| compound | case | functional | remark | maximum coverage before sites run out or added molecules gain over 0.5 eV less than the first [molecules per nm²] |
|---|---|---|---|---|
| hydroxylated monoclinic HfO2(-111), with 2.3 terminal OH and 2.3 bridging OH per nm² | inhibitor layer of aniline (bound by aniline + OH* → C6H6N* + H2O), 1.31 nm² cell | r²SCAN+rVV10 | this method missed its lab check on layers' densities and losses; the full layer is unfavourable at 200 °C and 100 Pa | 4.6 |